Simulation summary

When the aqueous cleavage of the Ge-O bond of GeH2(SiH3)-OH (a cluster model of SiGe) by HF (3 further explicit waters, etchant at 1 mol/L, associative path) is calculated with ωB97M-V/SMD//B3LYP-D4 (remark: this method missed its lab check), the Gibbs energy of the reactant complex relative to the separated reactants (25 °C) is 18.3 kJ/mol, the Gibbs energy of the first transition state relative to the separated reactants (Ge-F forms and 4 H transfers, 25 °C) is 63.8 kJ/mol, the Gibbs energy of the intermediate relative to the separated reactants (adduct, 25 °C) is 6.8 kJ/mol and the Gibbs energy of the product complex relative to the separated reactants (25 °C) is 6.5 kJ/mol. When ZrO₂ in the monoclinic P21/c phase with cation-site fractions of 6.25% La and 3.12% Si and a compensating O-site vacancy fraction of 1.56% (unstressed, disorder represented by a single Zr₂₉La₂SiO₆₃ quasirandom cell) is calculated with hybrid DFT (HSE06) (remark: not checked against measurements), the theoretical band gap (counting any defect levels) is 5.48 eV.